First-principles data

## tetragonal HfZn8 in I4/mmm
MACE-MPA-0 (machine-learned potential) results
incompressibility: 89 GPa

## monoclinic Li3N12Na in C2/m
PET-MAD-S 1.6 (machine-learned potential) results
incompressibility: 34 GPa

## orthorhombic LaPSe in Pnma
PET-OMAD-S (machine-learned potential) results
incompressibility: 59 GPa

## tetragonal GeO4Ra2 in I4/mmm
PBEsol results
incompressibility: 89 GPa

## monoclinic LaNi4O10Y3 in Pm
r2SCAN results
incompressibility: 164 GPa

## cubic Cu3NiTe4 in P-43m
r2SCAN results
incompressibility: 30 GPa

## monoclinic Ir2La5Zn5 in C2/m
PBEsol results
incompressibility: 59 GPa

## tetragonal HfSi3Ta4 in I4/mcm
PBEsol results
incompressibility: 205 GPa